First-principles data

Hf3 Mo2 N6 Nb1 [R3, No. 146], Ta(Nb) defect, 1 in 4 by hybrid DFT (HSE06) => substitution energy 0.02 eV
F5 K1 N2 O2 S1 [P2₁/m, No. 11], P(N) defect (2-fold site), 1 in 8 by r²SCAN+D3(BJ) => substitution energy 0.11 eV
Co3 U1 [C2/m, No. 12], Ni(Co) defect (site 1 of 3), 1 in 27 by hybrid DFT (HSE06) (remark: doubtful: it includes the strain energy of another functional's geometry) => substitution energy -0.64 eV
Al9 Mg5 [R3̄m, No. 166], Si(Al) defect (site 1 of 3), 1 in 36 by optB86b-vdW (remark: doubtful: it includes the strain energy of another functional's geometry) => substitution energy 0.27 eV